Simulation summary

r²SCAN run on TaSbO₄ (space group P1̄, No. 2) finished: shear modulus of elasticity = 49.4 GPa, E = 123 GPa
HSE06 run on TiLaO₃F (space group Cmc2₁, No. 36) finished: theoretical energy band gap = 4.7 eV
r²SCAN run on RbK2(TeO3)F (space group Cm), gap: HSE06, wavelength: 532, thickness: 500 finished: theoretical Kane energy at the minimum direct band gap = 2.84 eV
r²SCAN+rVV10 run on AlHgS₂ (space group C2/m, No. 12) finished: density = 5.22 g/cc, ΔE vs. competing phases = 28 meV per atom, cohesive energy = 3.50 eV atom⁻¹
r²SCAN run on LaBa₂CsO₄ (space group Cmmm, No. 65) finished: mean atomic volume = 21 Å³/atom
HSE06 run on Li₂GeWO₆ (space group R3, No. 146) finished: theoretical energy band gap = 4.4 eV
HSE06+D3 run on LuSeBr (space group Pmmn, No. 59) finished: formation energy from the elements = -2.1 eV atom⁻¹
r²SCAN run on FeRh3 (space group Cmmm) finished: density = 11.24 g/cc, ΔE vs. competing phases = 27 meV per atom, cohesive energy = 5.34 eV atom⁻¹, N(EF) = 0.93 per eV per atom
r²SCAN run on BiLi₇O₆ (space group R3m, No. 160) finished: mean atomic volume = 11 Å³/atom
r²SCAN run on Ga₂Mg₂O₅ (space group C2/m, No. 12) finished: mean atomic volume = 10 Å³/atom
optB86b-vdW run on GaZnTlSe₄ (space group I4̄, No. 82) finished: mean atomic volume = 26 Å³/atom
r²SCAN+rVV10 run on BeLiKF₄ (space group P6₃, No. 173) finished: lowest zone-center optical phonon frequency = 57 cm-1, top of the phonon spectrum at Γ with the LO–TO correction applied = 912 cm-1
HSE06 run on NaAlSi3O8 (space group C2) finished: theoretical Eg^dir = 6.81 eV
the Wannier-Mott model (on r²SCAN's masses and permittivity) run on TlF-I finished: Wannier–Mott exciton Rydberg energy Ry* = 0.218 eV, a_exc (Wannier-Mott) = 8.1 angstrom
a calculation of masses (PBEsol's bands fitted to HSE06's, without spin-orbit coupling) run on Be₂SrAs₂ (space group P3̄m1, No. 164) finished: HSE06 conduction-band complexity factor = 12.4, n-type DOS effective mass md* at the HSE06 level = 2.25 m₀, smallest principal electron effective mass (HSE06) = 0.29 m₀, me* (HSE06, heaviest direction) = 6.46 m₀, minimum vertical separation between the two lowest conduction bands near the CBM (HSE06) = 0.97 eV, assured HSE06 conduction-band complexity factor = 10.8
r²SCAN+rVV10 run on TlSCN (space group Pbcm, No. 57) finished: mean atomic volume = 21 Å³/atom